Calculated properties

crystal, space group, case, theory, remark, diffusion activation energy at constant vacancy concentration [eV]
NbSi2 (niobium disilicide), P6222, "nickel diffusion by exchange with a vacancy, Nb-site substitutional–vacancy pair, vacancy also on the Nb site", r2SCAN, this method missed its lab check; an upper bound, 4.33
Ta2N (ditantalum nitride), P-31m, "yttrium diffusion by exchange with a vacancy, Ta-site substitutional–vacancy pair, vacancy also on the Ta site", r2SCAN, this method missed its lab check, 3.60
VN (vanadium mononitride), P-6m2, "magnesium diffusion by exchange with a vacancy, V-site substitutional–vacancy pair, vacancy also on the V site", optB86b-vdW on r²SCAN geometries, the same calculation in r2SCAN missed its lab check; a structure wasn't relaxed in its final electronic state, 2.00
PtAl2 (platinum dialuminide), Fm-3m, "molybdenum diffusion by exchange with a vacancy, Al-site substitutional–vacancy pair, vacancy also on the Al site", optB86b-vdW on r²SCAN geometries, the same calculation in r2SCAN missed its lab check, 1.36
AlSc, Pm-3m, "yttrium diffusion by exchange with a vacancy, Sc-site substitutional–vacancy pair, vacancy also on the Sc site", RPBE on r²SCAN geometries, "the same calculation in r2SCAN missed its lab check; the whole cell distorts, so it may depend on the cell's size; an upper bound", 1.33
HfN, Fm-3m, "In migration by the vacancy mechanism, on Hf's site, paired with a vacancy of Hf", RPBE on r²SCAN geometries, the same calculation in r2SCAN missed its lab check, 4.09
Ti3SiC2 (titanium silicocarbide), P63/mmc, "germanium diffusion by exchange with a vacancy, Si-site substitutional–vacancy pair, vacancy also on the Si site", RPBE on r²SCAN geometries, the same calculation in r2SCAN missed its lab check, 0.68
TiC, Fm-3m, "Ir migration by the vacancy mechanism, on Ti's site, paired with a vacancy of Ti", r2SCAN, this method missed its lab check, 5.81
NbN (niobium mononitride), P-6m2, "germanium diffusion by exchange with a vacancy, N-site substitutional–vacancy pair, vacancy also on the N site", optB86b-vdW on r²SCAN geometries, the same calculation in r2SCAN missed its lab check; a structure wasn't relaxed in its final electronic state, 3.27
NiAl (nickel monoaluminide), Pm-3m, "osmium diffusion by exchange with a vacancy, begun from Os on an Al site and an Al vacancy, lowest pair configuration with Os relocated to an Ni site", PBEsol on r²SCAN geometries, "the same calculation in r2SCAN missed its lab check; a lower, disordered structure isn't counted; an upper bound", 1.80
TiB2 (titanium diboride), P6/mmm, "vanadium diffusion by exchange with a vacancy, Ti-site substitutional–vacancy pair, vacancy also on the Ti site", optB86b-vdW on r²SCAN geometries, the same calculation in r2SCAN missed its lab check; may not be converged with the cell's size, 5.85
AlCTa2, P63/mmc, "silver diffusion by exchange with a vacancy, Al-site substitutional–vacancy pair, vacancy also on the Al site", r2SCAN, this method missed its lab check, 0.80